First-principles data

Q: What does PBEsol give for substitutional tin on the magnesium site (SnMg) in Mg₄Pd₃In (P4/mmm, No. 123) (sublattice concentration 1/16)?
A: The ΔE_sub is 0.20 eV.

Q: What does HSE06 give for Cr substituting for Ti in Ag2CuTiS4 (I-42m) (1 in 4)?
A: The DOS within ~0.4 eV of E_F is 0.349 states/eV per atom.

Task: estimate the PBEsol result for YFeF₆ (Fm-3m, No. 225) (remark: doubtful).
Answer: reciprocal of the direction-averaged inverse hole effective mass 1.391 mₑ

Task: estimate the r²SCAN result for B substituting for C (site 2 of 3) in Ta4TiC5 (R-3m) (1 in 20).
Answer: ΔE_sub 0.12 eV

Task: estimate the HSE06 result for UCrO4 (P21/c).
Answer: computed bandgap energy 3.24 eV

Task: estimate the HSE06 result for a neutral missing palladium atom (VPd) (13-fold site) in Pd₃Al (P4/mbm, No. 127) (simulation box of 32 atoms).
Answer: DOS within ~0.4 eV of E_F 0.309 states/eV per atom

Task: estimate the SG4 result for substitutional copper on the platinum site (CuPt) in Cr3Si-type Nb₃Pt (sublattice concentration 1/8).
Answer: DOS within ~0.4 eV of E_F 1.066 states/eV per atom

Q: What does r²SCAN give for substitutional cadmium on the zinc site (CdZn) in Mg₃PtPd₂Zn₃ (P-62m, No. 189) (sublattice concentration 1/9)?
A: The DOS within ~0.4 eV of E_F is 0.328 states/eV per atom.

Task: estimate the SCAN+rVV10 result for substitutional platinum on the copper site (PtCu) in chalcopyrite CuAlS₂ (I-42d, No. 122) (sublattice concentration 1/8).
Answer: net spin magnetic moment per cell 1 μ_B and largest local spin magnetic moment μ_spin 0.444 μ_B

Q: What does LDA+SOC give for MgLa₂Zn₄Si₃ (P-4m2, No. 115)?
A: The DOS within ~0.4 eV of E_F is 0.354 states/eV per atom.

Q: What does r²SCAN give for NbIr2 (I41/amd)?
A: The DOS within ~0.4 eV of E_F is 0.559 states/eV per atom.

Task: estimate the PET-MAD-S 1.6 (machine-learned potential) result for ordered Ga₀.₄Al₀.₆Sb (I-4m2, No. 119).
Answer: mean atomic volume 29.3 A^3/atom

Q: What does r²SCAN+D3(BJ) give for a nanosheet of ordered In₀.₅Ga₀.₅S₀.₅Se₀.₅ (Cm, No. 8) (1-layer)?
A: The energy of cleavage is 0.34 J m-2.

Q: What does PBEsol give for Ga substituting for Mn in Ca2MnSe3 (Cmcm) (1 in 6)?
A: The ΔE_sub is 0.03 eV.

Task: estimate the PET-OMat-S (machine-learned potential) result for the (001) facet of Ru₅Ir₆Co (Immm, No. 71) (film thickness 5.7 Å).
Answer: surface formation energy 3.12 J m-2

Task: estimate the r²SCAN result for Cd substituting for Au in Ni2AuSn4 (R-3m) (1 in 4).
Answer: lattice parameter along the a axis 4.259 angstrom, cell length c 26.63 angstrom, average of the 8 shortest interatomic distances from the doping site 2.884 angstrom and change in cell volume per atom 1.157 %